compound & symmetry & case & functional & remark & result \\
\hline
Sr3Mg4Au4 & Immm & Pt substituting for Au (9-fold site), 1 in 12 & r2SCAN+SOC & - & density of states within about 0.4 eV of the Fermi level 0.446 states/eV per atom \\
NiCu$_2$Sn$_4$(010) surface & C2/m, monoclinic & 8.2 Å thick layer & DFT-r2SCAN & doubtful & density of states within about 0.2 eV of the Fermi level 0.475 states/eV per atom \\
Sc$_2$InN$_3$ & C2/c, monoclinic & neutral In-on-Sc antisite (In$_{Sc}$) (site 2 of 2), 36-atom host supercell, chemical potentials taken from the elemental phases & DFT (LDA) & doubtful: it includes the strain energy of another functional's geometry & defect formation energy 4.78 eV \\
La$_8$PdSn$_2$ & C2/m, monoclinic & - & DFT-r2SCAN & doubtful: it relaxed to a cell whose proportions differ from the given one's by over 8% & elastic Debye temperature 142.4 K \\
Cu$_3$Ge & P6$_3$/mmc, hexagonal & neutral Cu-on-Ge antisite (Cu$_{Ge}$), supercell of 24 atoms, under copper-rich conditions & optPBE-vdW & - & defect formation energy 0.02 eV \\
LaAgPb(11$\bar{2}$0) surface & P6$_3$mc, hexagonal & 4.9 Å thick layer & DFT-HSE06 & - & electron affinity 3.54 eV \\
HfNbPd & P4/nmm, tetragonal & - & DFT-PBEsol & - & elastic constant C33 261.1 GPa; elastic constant C44 44.43 GPa; Poisson's ratio (Hill average) 0.343; longitudinal speed of sound in a polycrystal 4.463 km/s; transverse speed of sound in a polycrystal 2.180 km/s; elastic Debye temperature 280.2 K \\
Ba2PtZn2 & C2/m & - & DFT-r2SCAN & - & density of states within about 0.4 eV of the Fermi level 0.623 states/eV per atom \\
Na3CoO2 & P42/mnm & (100) surface, 4.6 Å film & DFT-r2SCAN & - & net moment 0.33 μB/atom \\
Li$_2$UN$_2$(11$\bar{2}$0) surface & P$\bar{3}$m1, trigonal & 3.4 Å thick layer & DFT-r2SCAN & - & largest spin moment on one atom 1.345 μB \\
In$_2$SSe$_2$ & C2/m, monoclinic & ultrathin sheet, thickness of 2 layers & r2SCAN+D3(BJ) & - & mean electron mass 0.18 m_e \\
InSnI$_3$(001) surface & C2/m, monoclinic & 11.6 Å thick layer & r2SCAN-L & - & electron affinity 3.59 eV \\
Ba2AgZn4Al3 & P-4m2 & neutral Ag vacancy, 40-atom cell & DFT-r2SCAN & - & density of states within about 0.4 eV of the Fermi level 0.481 states/eV per atom \\
TiW$_2$ & Fd$\bar{3}$m, cubic & - & DFT-r2SCAN & - & density of states within about 0.4 eV of the Fermi level 0.466 states/eV per atom \\
Lu$_2$C$_3$N$_6$ & R32, rhombohedral & P dopant on a N site (P$_{N}$), substitution level 1/24 & HSE12 & - & computed widest gap near the Fermi level 4.405 eV; computed gap between filled and empty levels 4.405 eV \\
SrCo$_4$O$_8$ & R$\bar{3}$m, rhombohedral & neutral O vacancy (V$_{O}$) (site 2 of 2), cell size N$_{atoms}$ = 26 & DFT-r2SCAN & - & density of states within about 0.4 eV of the Fermi level 0.441 states/eV per atom; spin polarisation near the Fermi level -65.93 %; net spin moment of the cell 4 μB; largest spin moment on one atom 0.628 μB \\
CaCu$_4$P$_2$ & P2/m, monoclinic & - & DFT-PBEsol & - & volume 14.0 Å³/atom \\
GaSnBi(100) surface & I4mm, tetragonal & 12.0 Å thick layer & WC & - & density of states within about 0.2 eV of the Fermi level 0.483 states/eV per atom \\
MoRu$_5$ & P$\bar{6}$m2, hexagonal & Ni dopant on a Ru site (Ni$_{Ru}$) (site 4 of 6), 3.33% Ni substitution & BEEF-vdW & - & density of states within about 0.4 eV of the Fermi level 0.991 states/eV per atom \\
H8N2ClF & F-43m & - & DFT-r2SCAN & - & volume 7.7 Å³/atom \\
ZrSn$_2$S$_5$Se & Cm, monoclinic & - & HISS & - & mean electron mass 0.86 m_e \\
TiCoSi$_4$ & R$\bar{3}$m, rhombohedral & Al dopant on a Si site (Al$_{Si}$) (6-fold site), substitution level 1/16 & DFT (LDA) & - & density of states within about 0.4 eV of the Fermi level 0.371 states/eV per atom \\
Si$_2$N$_2$O & Cmc2$_1$, orthorhombic & Cu dopant on a Si site (Cu$_{Si}$), substitution level 1/16 & PBEsol+DMFT & - & largest lasting moment of a d shell in the paramagnet 0.096 μB; largest instantaneous moment of a d shell 0.595 μB \\
PbP2O6 & P21/c & neutral P vacancy (site 1 of 4), 72-atom cell, from the pure elements & DFT-HSE06 & - & defect formation energy 10.93 eV \\